Calculated properties

Si(111) covered by 1 ML H (one per top Si atom), etch step (*Si)SiH2Cl + HF(g) → *SiH + SiH2ClF(g) (HF breaking the last Si-Si back bond), 1.15 nm² cell by transition-state theory on HSE06-D3(BJ)//r2SCAN+rVV10 (remark: r2SCAN+rVV10 missed its lab check on barriers) → log10 of the rate in s⁻¹ at which a free site reacts over the barrier with the gas at 1 Torr, 25 °C -20.5, log10 of the rate in s⁻¹ at which a free site reacts over the barrier with the gas at 1 Torr, 250 °C -10.6, log10 of the rate in s⁻¹ at which a free site reacts over the barrier with the gas at 1 Torr, 600 °C -5.2, log10 of the unimolecular rate constant in s⁻¹ at 25 °C, adsorbed state to transition state -14.6, log10 of the unimolecular rate constant in s⁻¹ at 250 °C, adsorbed state to transition state -3.4
low-cristobalite SiO2(101) carrying 4.9 single (Q³) SiOH groups per 100 Å², reaction O-ZrCl3* + H → O-ZrCl2* + HCl (ligand's removal by a hydrogen atom; following O-H* + ZrCl4 → O-ZrCl3* + HCl; the grafted Zr is bonded to one O and one OH of the surface), 1.63 nm² cell by transition-state theory on HSE06-D3(BJ)//r2SCAN+rVV10 (remark: not checked against measurements; the products lie above the transition state) → decadic logarithm of the rate of passage over the barrier (s⁻¹ per empty site) starting from gas at 1 Torr and 100 °C 1.4, decadic logarithm of the rate of passage over the barrier (s⁻¹ per empty site) starting from gas at 1 Torr and 200 °C 2.3, decadic logarithm of the rate of passage over the barrier (s⁻¹ per empty site) starting from gas at 1 Torr and 300 °C 2.9, decadic logarithm of the rate of passage over the barrier (s⁻¹ per empty site) starting from gas at 1 Torr and 400 °C 3.3